At the DD-PBE0 on HSE06 geometries level, the complex formed by an aluminum-on-hafnium substitution and a missing oxygen atom (Al_Hf–v_O) in baddeleyite-type HfO2 (charge 0, spin 1/2, on the O site with 3 Hf at a mean 2.08 Å, about C1 symmetry, nucleus: Hf with 6 O at 2.03 to 2.22 Å, with the most spin) shows a local spin population from Voronoi analysis of 0.320 electrons.

At the DD-PBE0 on HSE06 geometries level, Nb on Si's site in diamond cubic Si (Fd-3m) (charge -1, spin 1, about Td symmetry, nucleus: Nb with 4 Si at 2.50 Å, part of the defect and with the most spin) shows a local spin population from Voronoi analysis of 1.301 electrons.

At the DD-PBE0 on HSE06 geometries level, a vacancy of Ge next to a vacancy of Si in zinc-blende SiGe (F-43m) (an ordered alloy, charge -1, spin 1/2, about C1 symmetry, nucleus: Ge with 4 Si at 2.41 to 2.60 Å, 5.32 Å from the atom with the most spin) (remark: the ground state is unsure; sensitive to the k-mesh) shows a local spin population from Voronoi analysis of 0.033 electrons.

According to HSE06, Cu on Si's site in Si2N2O (Cmc21) (charge 0, spin 3/2, about C1 symmetry, nucleus: Cu with 1 O at 1.81 Å and 3 N at 1.87 to 1.89 Å, part of the defect and with the most spin) has a local spin population from Voronoi analysis of 0.940 electrons, a PAW-sphere s spin population of the atom of -0.005 electrons, a spin-up minus spin-down p occupation in the atom's PAW sphere of 0.015 electrons and a Nd↑ − Nd↓ in the atom's PAW sphere of 0.919 electrons.

At the DD-PBE0 on HSE06 geometries level, a platinum-on-silicon substitution (Pt_Si) in β-Si3N4 (P6_3/m) (charge -3, spin 1/2, about C1 symmetry, nucleus: Pt with 4 N at 2.00 to 2.28 Å and 1 Si at 2.30 Å, part of the defect and with the most spin) shows a local spin population from Voronoi analysis of 0.603 electrons.

According to HSE06, the complex formed by a phosphorus-on-silicon substitution and an interstitial oxygen atom (P_Si–O_i) in 4H-SiC (4H polytype, charge 0, spin 1/2, on the hexagonal site of Si, about Cs symmetry, nucleus: P with 1 O at 1.59 Å and 3 C at 1.81 to 1.83 Å, part of the defect and with the most spin) (remark: this charge is never the stable one) has a local spin population from Voronoi analysis of 0.304 electrons, a PAW-sphere s spin population of the atom of 0.023 electrons, a spin-up minus spin-down p occupation in the atom's PAW sphere of 0.111 electrons and a Nd↑ − Nd↓ in the atom's PAW sphere of 0.057 electrons.

At the HSE06 level, the complex formed by a boron-on-silicon substitution and a magnesium-on-silicon substitution (B_Si–Mg_Si) in α-quartz SiO2 (charge 0, spin 1/2, about C1 symmetry, nucleus: Si with 4 O at 1.59 to 1.72 Å, 2.43 Å from the atom with the most spin) shows a local spin population from Voronoi analysis of 0.002 electrons, a PAW-sphere s spin population of the atom of -0.001 electrons, a spin-up minus spin-down p occupation in the atom's PAW sphere of -0.002 electrons and a Nd↑ − Nd↓ in the atom's PAW sphere of 0.002 electrons.

At the DD-PBE0 on HSE06 geometries level, F on O's site next to interstitial H in HfZrO4 (Pc) (polar orthorhombic phase, Hf and Zr in alternate (001) planes, charge -1, spin 1/2, on the O site with 1 Hf and 2 Zr at a mean 2.11 Å, about C1 symmetry, nucleus: Zr with 6 O at 2.12 to 2.48 Å, 1 F at 2.15 Å and 1 H at 2.16 Å, with the most spin) (remark: this charge is never the stable one) shows a local spin population from Voronoi analysis of 0.357 electrons.

At the r2SCAN on HSE06 geometries level, a vacancy of Ga next to interstitial H in wurtzite GaN (P63mc) (charge -1, spin 1/2, about C1 symmetry, nucleus: Ga with 4 N at 1.92 to 1.95 Å, 1.94 Å from the atom with the most spin) shows a local spin population from Voronoi analysis of -0.004 electrons.